When RbBaBiF6 (P3) is calculated with hybrid DFT (HSE06), the calculated band gap is 6.90 eV.